First-principles data

VCo6PO12 (space group P1)
functional: PBE+U
V/N: 10.2 A^3/atom

RuNiGe2 (space group Pmc21), +2.4% biaxial strain in the (001) plane
functional: PET-OMat-S (machine-learned potential)
V/N: 14.7 A^3/atom

HfNbCr2Mo4 (space group P4/mmm), [001] axis strained uniaxially by +2%
functional: GGA-PBEsol
V/N: 15.1 A^3/atom

ordered Hf0.5Ti0.5O2 (space group Cm), [010] axis strained uniaxially by +2%
functional: PET-OMat-S (machine-learned potential)
V/N: 13.7 A^3/atom

TiSi2O6 (space group C2)
functional: DFT-LDA
V/N: 13.2 A^3/atom

VSiC2 (space group P3m1)
functional: r2SCAN meta-GGA
V/N: 10.9 A^3/atom

MgZnTe2 (space group P-4m2)
functional: DFT-LDA
V/N: 30.1 A^3/atom

CoNiTe2 (space group R-3m)
functional: vdW-DF
V/N: 20.2 A^3/atom